Relaxed structures from a DFT study of a CuInP2S6-type monolayer of AgScP2S6

They can include metastable forms, forms that only their symmetry keeps from distorting, and reference structures, such as a clean host or a free molecule. Many lattices were held, and may come from another functional.

A free-standing sheet (1 Ag, 2 P, 6 S and 1 Sc atoms), relaxed in r2SCAN+rVV10:
10
Lattice="5.3346 -3.0799 0 5.3346 3.0799 0 0 0 18" pbc="T T F"
S 5.469 -1.137 7.333
S 8.92 -0.855 7.332
S 6.95 1.992 7.332
P 0 0 7.898
Ag 3.556 0.001 9.006
Sc 7.113 0 9.003
P 0 0 10.109
S 6.95 -1.992 10.674
S 8.92 0.854 10.675
S 5.47 1.137 10.674

A free-standing sheet (1 Ag, 2 P, 6 S and 1 Sc atoms), relaxed in r2SCAN+rVV10 with the lattice free:
10
Lattice="5.3346 -3.0799 0 5.3346 3.0799 0 0 0 18" pbc="T T F"
S 5.47 -1.138 7.329
S 8.92 -0.854 7.329
S 6.949 1.992 7.329
P 0 0 7.894
Ag 3.556 0 9
Sc 7.113 0 9
P 0 0 10.106
S 6.949 -1.992 10.671
S 8.92 0.854 10.671
S 5.47 1.138 10.671

A free-standing sheet (1 Ag, 2 P, 6 S and 1 Sc atoms), relaxed in r2SCAN:
10
Lattice="5.3629 -3.0963 0 5.3629 3.0963 0 0 0 18" pbc="T T F"
S 5.503 -1.152 7.336
S 8.972 -0.85 7.336
S 6.976 2.003 7.336
P 0 0 7.898
Ag 3.575 0.001 9.006
Sc 7.15 0 9.002
P 0 0 10.108
S 6.976 -2.002 10.67
S 8.972 0.849 10.671
S 5.505 1.152 10.671

A free-standing sheet (1 Ag, 2 P, 6 S and 1 Sc atoms), relaxed in r2SCAN with the lattice free:
10
Lattice="5.3629 -3.0963 0 5.3629 3.0963 0 0 0 18" pbc="T T F"
S 5.504 -1.153 7.333
S 8.972 -0.85 7.333
S 6.976 2.002 7.333
P 0 0 7.895
Ag 3.575 0 9
Sc 7.15 0 9
P 0 0 10.105
S 6.976 -2.002 10.667
S 8.972 0.85 10.667
S 5.504 1.153 10.667

A free-standing sheet (1 Ag, 2 P, 6 S and 1 Sc atoms), relaxed in PBEsol:
10
Lattice="5.2854 -3.0515 0 5.2854 3.0515 0 0 0 18" pbc="T T F"
S 5.413 -1.101 7.334
S 8.817 -0.864 7.334
S 6.911 1.965 7.334
P 0 0 7.898
Ag 3.523 0 9.005
Sc 7.047 0 9.003
P 0 0 10.109
S 6.911 -1.965 10.672
S 8.817 0.864 10.673
S 5.414 1.1 10.672

A free-standing sheet (1 Ag, 2 P, 6 S and 1 Sc atoms), relaxed in PBEsol with the lattice free:
10
Lattice="5.2854 -3.0515 0 5.2854 3.0515 0 0 0 18" pbc="T T F"
S 5.414 -1.101 7.331
S 8.817 -0.864 7.331
S 6.911 1.965 7.331
P 0 0 7.894
Ag 3.524 0 9
Sc 7.047 0 9
P 0 0 10.105
S 6.911 -1.965 10.669
S 8.817 0.864 10.669
S 5.414 1.101 10.669

A free-standing sheet (1 Ag, 2 P, 6 S and 1 Sc atoms), relaxed in LDA:
10
Lattice="5.2274 -3.0181 0 5.2274 3.0181 0 0 0 18" pbc="T T F"
S 5.346 -1.073 7.345
S 8.712 -0.87 7.345
S 6.852 1.943 7.346
P 0 0 7.902
Ag 3.485 0.001 9.003
Sc 6.97 0 9.004
P 0 0 10.105
S 6.853 -1.943 10.662
S 8.712 0.87 10.663
S 5.346 1.073 10.662

A free-standing sheet (1 Ag, 2 P, 6 S and 1 Sc atoms), relaxed in LDA with the lattice free:
10
Lattice="5.2274 -3.0181 0 5.2274 3.0181 0 0 0 18" pbc="T T F"
S 5.346 -1.073 7.342
S 8.712 -0.87 7.342
S 6.852 1.943 7.342
P 0 0 7.899
Ag 3.485 0 9
Sc 6.97 0 9
P 0 0 10.101
S 6.852 -1.943 10.658
S 8.712 0.87 10.658
S 5.346 1.073 10.658
